Formula; Space group; System; Method; Remark; Result; measured
zinc-blende SiGe; F-43m; -; DFT-PBEsol; -; "theoretical largest Eg near the Fermi energy 0.469 eV; theoretical energy of the lowest unoccupied state relative to the highest occupied state 0.469 eV"; Si0.5Ge0.5 (alloy, amorphous): optical gap 1.45 eV (film, hydrogenated a-Si,Ge:H, about 50 at.% Ge, glow discharge, Tauc plot)
Pb4Cd3S5Te2; Cm; -; DFT (LDA); -; "theoretical largest Eg near the Fermi energy 0.644 eV; theoretical energy of the lowest unoccupied state relative to the highest occupied state 0.644 eV"; -
Ga5Al2As2Sb5; P1; Ge substituting for Sb (site 1 of 5), 1 in 10; DFT-r2SCAN; -; "theoretical largest Eg near the Fermi energy 0.409 eV; theoretical energy of the lowest unoccupied state relative to the highest occupied state 0.000 eV"; -
AlGa2ScO6; C2/c; F_O (next to 1 Al, 1 Ga and 2 Sc), 8.33% F-doped; DFT (LDA); -; "theoretical largest Eg near the Fermi energy 2.774 eV; theoretical energy of the lowest unoccupied state relative to the highest occupied state 0.000 eV"; -
Au2MgF8; C2/m; Cl_F (site 1 of 3), 1 of 24 replaced; vdW-DF; -; "theoretical largest Eg near the Fermi energy 1.343 eV; theoretical energy of the lowest unoccupied state relative to the highest occupied state 1.343 eV"; -
B3 zinc monoxide; -; Pt_Zn, 1 of 16 replaced; PBEsol+U; doubtful; theoretical largest Eg near the Fermi energy 0.274 eV; undoped ZnO (zinc blende, F-43m): band gap 3.27 eV
Sc2Ba2O5; Pbam; P_O (site 2 of 3), 1 of 20 replaced; DFT-HSE06; -; "theoretical largest Eg near the Fermi energy 1.988 eV; theoretical energy of the lowest unoccupied state relative to the highest occupied state 1.988 eV; total spin moment per cell 1 Bohr magnetons; largest on-site spin moment 0.511 Bohr magnetons"; -
V5Cs2O13; I4mm; -; HISS; doubtful; theoretical largest Eg near the Fermi energy 3.307 eV; -
IrN2; P21/c; Cl substituting for N (site 2 of 2), 1 in 32; DFT-HSE06; -; "theoretical largest Eg near the Fermi energy 0.643 eV; theoretical energy of the lowest unoccupied state relative to the highest occupied state 0.643 eV"; -
MgMn2P2O8F2; P-1; neutral O vacancy (site 4 of 4), 30-atom cell; DFT-HSE06; -; "theoretical largest Eg near the Fermi energy 1.546 eV; theoretical energy of the lowest unoccupied state relative to the highest occupied state 1.546 eV; total spin moment per cell 0.000 Bohr magnetons; largest on-site spin moment 3.710 Bohr magnetons"; -
Zn2MgTe3; Cmc21; neutral V_Mg, 24-site supercell; DFT-PBEsol; doubtful: it relaxed to a cell whose proportions differ from the given one's by over 8%; "theoretical largest Eg near the Fermi energy 1.382 eV; theoretical energy of the lowest unoccupied state relative to the highest occupied state 0.000 eV"; -
NaFeO2 (sodium ferrite); Pc; F_O (site 2 of 2), 1 of 16 replaced; DFT (LDA); doubtful; theoretical largest Eg near the Fermi energy 0.910 eV; -
post-perovskite magnesium metasilicate; -; -; rMGGAC; -; "theoretical largest Eg near the Fermi energy 6.293 eV; theoretical energy of the lowest unoccupied state relative to the highest occupied state 6.293 eV"; MgSiO3 (enstatite, Pbca): band gap 8.8 eV (300 K, normal-incidence specular reflectance)
GeSi11; C222; -; CAM-B3LYP; -; "theoretical largest Eg near the Fermi energy 4.072 eV; theoretical energy of the lowest unoccupied state relative to the highest occupied state 4.072 eV"; -
Sc2SrTe4; P21/m; neutral V_Te (next to 4 Sc), 28-site supercell; r2SCAN+rVV10; -; "theoretical largest Eg near the Fermi energy 0.678 eV; theoretical energy of the lowest unoccupied state relative to the highest occupied state 0.000 eV"; -
Ga7P2As5; I-4m2; Bi_As (site 3 of 3), 1 of 10 replaced; DFT-HSE06; -; "theoretical largest Eg near the Fermi energy 1.240 eV; theoretical energy of the lowest unoccupied state relative to the highest occupied state 1.240 eV"; -
Al3GaP3Sb; P3m1; neutral V_Ga, 32-site supercell; DFT-PBEsol; doubtful: the moment doesn't fit the electron count, so bands are partly filled on this k-mesh; "theoretical largest Eg near the Fermi energy 0.280 eV; theoretical energy of the lowest unoccupied state relative to the highest occupied state 0.000 eV"; -
double perovskite strontium aluminum niobate; -; Ir_Nb, 1 of 4 replaced; DFT-HSE06; -; "theoretical largest Eg near the Fermi energy 2.189 eV; theoretical energy of the lowest unoccupied state relative to the highest occupied state 1.376 eV; total spin moment per cell 2 Bohr magnetons; largest on-site spin moment 1.199 Bohr magnetons"; -
Ag2MgGeS4; Pmn21; neutral V_Mg, 32-site supercell; DFT-HSE06; -; "theoretical largest Eg near the Fermi energy 2.150 eV; theoretical energy of the lowest unoccupied state relative to the highest occupied state 0.000 eV"; -
GeSe; -; Al substituting for Ge in a sheet, 6.25% Al; DFT-r2SCAN; -; "theoretical largest Eg near the Fermi energy 1.458 eV; theoretical energy of the lowest unoccupied state relative to the highest occupied state 1.458 eV"; -
Mg6TiO8; Fm-3m; Ga substituting for Mg, 16.7% Ga; SCAN+rVV10; doubtful: the run may have ended in a false, metastable or unconverged electronic or spin state; theoretical largest Eg near the Fermi energy 3.713 eV; -
3C-gallium monophosphide; -; Cl_P, 1 of 16 replaced; DFT-HSE06; -; "theoretical largest Eg near the Fermi energy 1.704 eV; theoretical energy of the lowest unoccupied state relative to the highest occupied state 0.000 eV"; undoped GaP (cubic, F-43m): band gap 2.26 eV (300 K)
AgBC4N4 (silver tetracyanoborate); P-43m; Ir_Ag, 1 of 4 replaced; DFT-HSE06; -; "theoretical largest Eg near the Fermi energy 3.908 eV; theoretical energy of the lowest unoccupied state relative to the highest occupied state 3.908 eV"; -
Tl3AgTe2; P21/c; Cd_Tl (12-fold site), 1 of 12 replaced; r2SCAN+rVV10; -; "theoretical largest Eg near the Fermi energy 0.587 eV; theoretical energy of the lowest unoccupied state relative to the highest occupied state 0.000 eV"; -